## CdTm2Ge2 [P4/mbm]
r2SCAN results
5d-projected electron count per Tm site in the occupied bands: 2.3
barycentre of the filled part of the Tm 5d band referenced to the Fermi energy: -2.58 eV
4d-projected electron count per Cd site in the occupied bands: 9.9
barycentre of the filled part of the Cd 4d band referenced to the Fermi energy: -9.32 eV
4s-projected electron count per Ge site in the occupied bands: 1.3
barycentre of the filled part of the Ge 4s band referenced to the Fermi energy: -9.14 eV

## AlMgSr [Pnma]
r2SCAN results
average QTAIM atomic volume of Sr: 22.5 Å3
average QTAIM atomic volume of Mg: 12.1 Å3
average QTAIM atomic volume of Al: 52.0 Å3